Calculated properties

C2/m TaTe2(20-1) on Fm-3m Co(110) by r2SCAN+rVV10 -> work of separation 1.41 J/m², shortest distance across 2.44 Å, contact potential 0.204 eV